DFT results

## gas-phase reaction SnCl4 + PH3 → Sn(PH2)Cl3 + HCl
transition-state theory with Eckart tunneling on PBE0-D3(BJ)//ωB97X-D3(BJ) results
remark: the same calculation in ωB97M-V missed its lab check on rates
log10 of the high-pressure-limit rate constant (cm³ molecule⁻¹ s⁻¹) at 100 °C: -25.7
log10 of the high-pressure-limit rate constant (cm³ molecule⁻¹ s⁻¹) at 200 °C: -22.9
log10 of the high-pressure-limit rate constant (cm³ molecule⁻¹ s⁻¹) at 300 °C: -21.1
log10 of the high-pressure-limit rate constant (cm³ molecule⁻¹ s⁻¹) at 400 °C: -19.8

## hydroxyl-covered monoclinic HfO2(001) with a bridging OH density of 7.6 × 10¹⁴ cm⁻², surface Hf atom (bonded to 6 O, and to N of the adsorbate; 1.1 Å below the adsorbate-free surface's top heavy atom) beside intact adsorbed pyridine, coverage 0.95 per nm²
PBEsol ΔSCF on r2SCAN+rVV10 geometries results
remark: its lab check passed, but had no case like this; its calibration, in a metal, may not carry over; less sure for a transition metal in a compound
Hf 4f7/2 core-level binding energy (CLBE, from the surface's pre-adsorption vacuum level, aligned to one measured peak): 20.94 eV

## amorphous In-Zn-O with In:Zn = 2:1, Zn atom (bonded to 4 O; 2.49 Å from the defect) at interstitial H (charge +1; as a hydroxyl; nearest metals Zn at 2.4 Å, Zn at 2.5 Å, In at 2.6 Å, Zn at 2.6 Å and Zn at 3.0 Å)
r²SCAN results
remark: not checked against measurements; a learned potential made the glass; without the cell's charged background, about 0.2 eV higher per unit of positive charge; with the core hole its sign may differ
initial-state ΔBE(Zn 1s) vs. the Zn mean in the defect-free film: 0.16 eV
Zn 1s binding energy shift without final-state effects, relative to the same atom in the absence of the defect: -0.13 eV

## interstitial H in non-crystalline In-Si oxide of metal ratio In:Si = 14:1, 152-atom sample no. 6, Fermi level at the conduction band minimum, against ½H2
r²SCAN results
remark: a learned potential made the glass; not checked against measurements; the trap may ionise in a larger cell; includes a lasting rearrangement of the glass
formation energy of a hydroxyl with two nearby trapped electrons at the most stable site in charge state -1: 0.51 eV

## amorphous Ga-Zn-O with Ga:Zn = 5:1, Ga atom (bonded to 4 O; to 5 O without the defect; 2.06 Å from the defect) at an O vacancy with one H 2.9 Å away (charge -1; as H on metal; the missing O was bonded to 3 Ga; the metals nearest to the vacant site are Ga at 1.5 Å, Ga at 1.6 Å, Ga at 2.1 Å, Ga at 3.1 Å and Ga at 3.5 Å)
HSE06 on r2SCAN geometries results
remark: such values missed their lab check; a learned potential made the glass; metals trap two of the electrons
NQCC C_Q for Ga-71: -24.9 MHz

## TiN(001)/monoclinic ZrO2(010)/TiN(001) capacitor with excess oxygen (5.5 atoms/nm²), Ti atom (bonded to 1 O at 1.98 Å and 5 N at 2.03 to 2.18 Å; 2.9 Å from the defect's centre; in the electrode's outer plane) at N on O's site (0.7 Å outside the electrode's outer plane) in a stack
PBEsol ΔSCF on r2SCAN geometries results
remark: atoms' shifts narrowly missed their lab check; one small model of the interface; includes a wider rearrangement of the stack; atoms move off their sites
Fermi-level-referenced Ti 2p3/2 binding energy (calibrated with one measured line): 456.14 eV
Ti 2p core-electron binding energy (CEBE) minus its mean inside the electrode without the defect: 0.65 eV
initial-state (IS) core-level shift ΔE_IS of Ti 2p, with the mean binding energy inside the electrode of the defect-free system taken as zero: 0.51 eV
Ti 2p BE shift due to core-hole screening, relative to the mean line inside the electrode with the defect absent: 0.14 eV

## cubic BN (F-43m) with a 6.25% Zn fraction on the B sublattice (5.3×10²¹ cm⁻³), periodic array of neutral dopants, at the undoped r2SCAN lattice, no spin-orbit coupling
HSE06 on r2SCAN geometries results
remark: not checked against measurements; its carriers are neither clearly free nor bound
E_C(doped) − E_C(undoped) with the host cores aligned: 0.238 eV
conduction-band-edge spectral weight after doping: 93 %
Zn contribution to the conduction band minimum: 9.2 %

## SiO2 on 4H-SiC(11-20), Si atom (bonded to 2 O at 1.64 Å, 1 C at 2.01 Å and 1 Si at 2.48 Å; 1.6 Å from the defect's centre; 1.3 Å into the amorphous SiO2 from the interface) at an O vacancy (charge 0; 1.7 Å into the amorphous SiO2 from the interface) in a stack
PBEsol ΔSCF on HSE06 geometries results
remark: atoms' shifts narrowly missed their lab check; one small model of the interface; the frozen core made Si's shifts 12% too large in test molecules; includes this model's interface dipole
E_B(Si 2p) − ⟨E_B⟩(Si 2p inside defect-free 4H-SiC): 1.07 eV
initial-state contribution to the Si 2p core-level shift relative to the mean line position inside defect-free 4H-SiC: 0.83 eV
final-state (FS) part of the silicon 2p photoemission line shift from the interior average of the 4H-SiC in the absence of the defect: 0.24 eV

## α-cristobalite SiO2(101) surface with 4.9 single silanol groups per nm², band of the Mo-Cl stretch of Cl bonded to Mo (one mode per cell) at the reacting site after the step O-MoCl4* + AlEt3 → O-MoEtCl3* + AlEt2Cl (earlier: MoCl5 binds at O-H and loses Cl as HCl), 1.6 nm² cell
GGA-PBEsol results
remark: not checked against measurements; another conformer than in r2SCAN+rVV10; the product may have lower forms; less sure, as it couples to atoms that were held
infrared band strength per cell for out-of-plane polarisation: 16 km/mol

## gas-phase SiH3⁺ formation via e⁻ + Mn(SiH3)(CO)4 → Mn(CO)4 + SiH3⁺ + 2e⁻
r2SCAN-D4//ωB97X-D3(BJ) results
remark: not checked against measurements; a ground state's spin is unsure
thermochemical threshold E_th(0 K): 10.77 eV

## zinc-blende indium phosphide, antisite In on the P sublattice (In_P), charge 0, spin 1, about C3v symmetry, nucleus: P with 4 In at 2.53 to 2.56 Å, 4.34 Å from the atom with the most spin, mean of 3 alike
r2SCAN on HSE06 geometries results
atomic spin population (Voronoi partitioning): 0.030 electrons

## amorphous In-Ga-Zn-O (In:Ga:Zn = 3:2:1), O atom (bonded to 2 In and 1 Ga at 1.83 to 2.14 Å), defect-free, quenched sample 6
HSE06 on r2SCAN geometries results
remark: such values missed their lab check; a learned potential made the glass
electric quadrupole coupling constant C_Q of the O-17 nucleus: 5.06 MHz